Calculated properties

Ba1 C1 F1(010) surface [C2/m, #12], 4.3 Å film / r2SCAN+rVV10 / EA 1.13 eV
In1 Sb1 Se3 [Cmc21, #36], two-dimensional crystal, 1 layer / HISS / EA 4.59 eV
Cd5 Se2 Te3(100) surface [Imm2, #44], 9.0 Å film / HSE06 / EA 3.79 eV
Hg3 Te5 Zn2(11-20) surface [R3m, #160], 4.5 Å film / r2SCAN / EA 3.54 eV
Ge2 Se2 Sn1 Te1(110) surface [Cmc21, #36], 17.1 Å film / HSEsol / EA 3.57 eV
Ga1 Mg1 Sc1, (110)-oriented slab, about 9 Å thick / HSE12 / EA 3.73 eV
Al1 Ga2 Sb3(10-10) surface [P63mc, #186], 11.2 Å film / PBEsol / EA 4.16 eV
UCdO4 [Cmmm], (010) surface, 10.6 Å film / HSEsol / EA 4.01 eV